First-principles data

1. bare Mo(110), C atom (in C4H10Ga; bonded to 2 H, C and Ga, and to Mo of the surface) of reacted GaEt3 (split into C4H10Ga (on Mo) and C2H5 (on Mo)), coverage 0.89 per nm²: PBEsol ΔSCF on r2SCAN+rVV10 geometries (remark: its lab check passed, but had no case like this; other products may be lower) carbon 1s electron binding energy below the Fermi level after calibration against a single experimental peak 283.83 eV
2. H-capped silicon (100)-(2×1) surface, one H on each atom of the dimers, reaction Si-H* + Ge2H6 → Si-GeH2(GeH3)* + H2, 1.18 nm² periodic slab model: r2SCAN+rVV10 (remark: not checked against measurements) reaction energy (from the separated reactants to the separated products, with the product in its lowest form found) -0.44 eV
3. Rh (space group Fm-3m, cubic), substitutional Mg impurity: DFT (r2SCAN) (remark: the same calculation in PBEsol missed its lab check) Ω_rel 1.6 Å^3, dE_f/dε for biaxial strain in the (111) plane, tension positive -42 meV/%, slope of defect formation energy vs. axial tensile strain, uniaxial stress in the [100] direction -11 meV/%
4. the gas-phase dissociative electron attachment e⁻ + Si(CF3)Cl2 → Si(CF3)Cl + Cl⁻: B2GP-PLYP-D3(BJ)//ωB97X-D3(BJ) (remark: not checked against measurements) thermodynamic energy threshold E_thr at 0 K -0.28 eV
5. reaction IrCl(CO)3(g) + 1/2 SiH4(g) → Ir(s) + 1/2 SiCl2(g) + 3 CO(g) + H2(g): RPBE//rev-vdW-DF2 (remark: this method missed its lab check, putting depositions too far uphill) reaction energy (electronic) 1.99 eV, reaction free energy at 200 °C with each gas at 1 bar -0.12 eV, reaction free energy at 300 °C with each gas at 1 bar -0.52 eV, reaction free energy at 400 °C with each gas at 1 bar -0.92 eV
6. clean C54-TiSi2(001) surface, tricarbonyl(trimethylenemethane)ruthenium adsorbed on a full inhibitor layer of butylphosphonic acid (bound by BuPO3H2 → PC4H10O3* + H*; 3.8 per nm²), 1.57 nm² periodic slab model: transition-state theory on r2SCAN+rVV10 (remark: not checked against measurements; the slab has a lower form; with estimated vibrations) Arrhenius E_a for molecular desorption at 250 °C 0.61 eV, log10 of the pre-exponential factor for molecular desorption in s⁻¹ at 250 °C 17.6, log10 of the first-order rate constant for molecular desorption in s⁻¹ at 150 °C 10.2, log10 of the first-order rate constant for molecular desorption in s⁻¹ at 250 °C 11.6, log10 of the first-order rate constant for molecular desorption in s⁻¹ at 350 °C 12.6
7. amorphous In-Ga-Zn oxide (In:Ga:Zn = 1:1:4), O atom (bonded to 1 Ga and 2 Zn at 1.78 to 1.93 Å), defect-free, quenched sample 4: HSE06 on r2SCAN geometries (remark: such values missed their lab check; a learned potential made the glass) ¹⁷O quadrupolar coupling constant C_Q 5.01 MHz
8. two-atom system of uncharged He and Xe in free space, lowest state found, referenced to the free atoms: scalar-relativistic LDA (remark: the same calculation in r2SCAN missed its lab check on noble gases' repulsion below 80 eV) V(r = 0.35 Å) 657.3 eV, V(r = 0.4 Å) 477.2 eV, V(r = 0.45 Å) 358.4 eV, V(r = 0.5 Å) 275.4 eV, V(r = 0.6 Å) 168.8 eV, V(r = 0.7 Å) 106.2 eV